DFT results

crystal	symmetry	case	method	remark	result
Cd$_{2}$SSe(11-20) surface	P3m1, trigonal	film 4.3 angstroms in thickness	DFT-PBE	-	computed smallest direct gap 2.225 eV
TiTaAl$_{4}$(100) surface	P2/m, monoclinic	film 6.0 angstroms in thickness	DFT-r2SCAN	-	work function 4.24 eV
MgScSe2I	I-4m2	neutral I vacancy, 25-atom cell, from the pure elements	DFT (LDA)	-	defect formation energy 3.26 eV
PtSn$_{4}$	Ccce, orthorhombic	-	DFT-r2SCAN	-	energy of formation -0.22 eV/atom
rutile VO$_{2}$(100) surface	P4$_{2}$/mnm, tetragonal	film 11.5 angstroms in thickness	DFT (LDA)	-	net moment 0.33 μB/atom
Sn$_{2}$GeSi	P3m1, trigonal	neutral Ge vacancy defect (next to 4 Sn), supercell size: 32 atoms	DFT-PBEsol	-	mean outward shift of the defect site's first shell of neighbours -0.476 Å; largest shift of a host atom 0.527 Å
Pd$_{2}$TeSe	P-6m2, hexagonal	-	PET-OMat-S (machine-learned potential)	-	energy of mixing from PdSe and PdTe in the P63/mmc structure 4.011 meV/atom
WGeSi	I4mm, tetragonal	neutral antisite W on the Ge sublattice, supercell size: 27 atoms	DFT (LDA)	-	density of states within about 0.4 eV of the Fermi level 0.327 states/eV per atom
SrCaCu$_{2}$Sb$_{2}$	P-3m1, trigonal	Pb on the Cu site, 1/8 substitution	DFT-PBE	-	density of states within about 0.4 eV of the Fermi level 0.203 states/eV per atom
LiInTe$_{2}$(11-20) surface	P3m1, trigonal	film 4.6 angstroms in thickness	DFT-PBE	-	electron affinity 3.72 eV
PbGe$_{7}$	P3m1, trigonal	neutral Pb vacancy defect, supercell size: 32 atoms	DFT-PBE	-	mean outward shift of the defect site's first shell of neighbours -0.656 Å; largest shift of a host atom 0.785 Å
Sn$_{2}$S$_{3}$Se	R-3m, rhombohedral	Br on the Se site, 1/4 substitution	DFT-PBE	doubtful: it includes the strain energy of another functional's geometry	substitution energy -0.24 eV
MoAl$_{5}$	P6$_{3}$22, hexagonal	Ga on the Al site (site 2 of 3), 1/30 substitution	SCAN	doubtful: it includes the strain energy of another functional's geometry	substitution energy 0.37 eV
2H-SiC	P63mc	N substituting for C, 1 in 24	BLYP	doubtful	net spin moment of the cell 0.007 μB; largest spin moment on one atom 0.000 μB
VCrPt$_{4}$	C2/m, monoclinic	-	MACE-MPA-0 (machine-learned potential)	not the ground state	bulk modulus 222 GPa
Mo$_{3}$InSe$_{3}$	P6$_{3}$/m, hexagonal	-	HSE03	doubtful: the step to a band edge, which was taken from another method's bands, may not hold here	computed gap between filled and empty levels 0.000 eV
Nb2CN	P-6m2	Sb substituting for Nb, 12.5% Sb	DFT-PBEsol	doubtful	density of states within about 0.4 eV of the Fermi level 0.473 states/eV per atom
PtNiSi$_{2}$(100) surface	Pmn2$_{1}$, orthorhombic	film 7.0 angstroms in thickness	DFT-PBEsol	-	density of states within about 0.2 eV of the Fermi level 0.404 states/eV per atom
CdZnS2	R3m	(11-20) surface, 3.9 Å film	DFT (LDA)	-	electron affinity 3.83 eV
Al2GaAs3	Cc	-	PET-OMat-S+D3(BJ) (machine-learned potential)	-	transverse speed of sound in a polycrystal 3.066 km/s; elastic Debye temperature 357.9 K
ScTaRu$_{2}$	Fm-3m, cubic	-	r2SCAN+SOC	doubtful: it includes the strain energy of another functional's geometry	energy of formation -0.69 eV/atom
phenacite-type Ge$_{3}$N$_{4}$	-	-	PET-OMAD-S (machine-learned potential)	-	volume 12.4 Å³/atom
Pt$_{8}$GeSi$_{3}$	C2/m, monoclinic	neutral antisite Ge on the Pt sublattice (next to 2 Ge, 6 Pt and 2 Si), supercell size: 24 atoms, reference: pure elements	DFT-r2SCAN	-	defect formation energy 2.63 eV
WMoS$_{4}$	-	Bi on the Mo site in a sheet, dopant: Bi, 16.7%	DFT-PBE	-	work function 5.51 eV